First-principles data

According to PBE+D3(BJ), a (1 1 0)-oriented surface of ordered InP0.5As0.5 (No. 122) (8.5-Å-thick slab) has a CBM depth below vacuum of 3.76 eV.